{"compound": "AgCuAl2", "space_group": "Pmm2", "method": "PET-OMAD-S (machine-learned potential)", "volume [Å³/atom]": 14.6}